| crystal | space group | system | theory | remark | result |
|---|---|---|---|---|---|
| Rb2CaMgAs2 | P-4m2 | - | GGA-PBEsol | - | second-order elastic constant C33 37.48 GPa; second-order elastic constant C44 9.79 GPa; νH 0.255; vL (polycrystal) 3.585 km/s; polycrystalline shear wave velocity 2.054 km/s; ΘD (elastic) 216.5 K |
| InGaSb2Se2Te4 | Pm | - | rVV10 | doubtful: the cell and its end members may not have kept one structure | mixing energy relative to InSbSeTe2 and GaSbSeTe2 in the R3m structure 14.57 meV atom⁻¹ |
| SrIrRhO6 | P312 | - | DFT-LDA | doubtful | lowest optical phonon frequency at Γ (imaginary shown as negative) 106.0 cm-1 |
| Li2AgGa3O6 | C2/m | - | GGA-PBEsol | - | ε∞ (isotropic average) 4.230; long-wavelength index of refraction (isotropic average) 2.057 |
| Pb2TiNbO6 | P4/mmm | (001) plane strained biaxially by +2% | GGA-PBEsol | - | lowest optical phonon frequency at Γ (imaginary shown as negative) -48.74 cm-1 |
| HgIn2Te2Se2 | P2 | - | PET-OMAD-S (machine-learned potential) | - | GH 14.48 GPa; VRH Young's modulus 37.35 GPa; highest phonon frequency at q = 0 for the cell used in the calculation 200.6 cm-1; mixing energy relative to HgIn2Se4 and HgIn2Te4 in the P-42m structure 3.496 meV atom⁻¹; νH 0.290; vL (polycrystal) 2.779 km/s |
| Y2Mn2FeCoGe4 | C222 | - | r2SCAN+rVV10 | - | mean density of states in a window of roughly ±0.2 eV centred on EF 0.485 states/eV per atom; spin polarization P close to the Fermi level -17.60 %; maximum site-projected spin moment 3.525 Bohr magnetons |
| RbK2YI6 | R-3 | - | GGA-PBEsol | doubtful | me* 2.60 mₑ |
| InAlO2 | Pna21 | - | SevenNet-0 (machine-learned potential) | without LO-TO splitting | top zone-centre optical mode 855 cm-1 |
| Sb2S2Te | R-3m | - | rev-vdW-DF2 | - | atomic volume 27 Å³/atom |
| Cd3ZnSe3Te | Cm | +1.5% uniaxial strain along [100], other dimensions held | HSE | without LO-TO splitting | top zone-centre optical mode 184 cm-1 |
| NaAg4Br5 | I4/mmm | (001) plane strained biaxially by -1.6% | GGA-PBEsol | - | calculated Eg^dir 2.245 eV |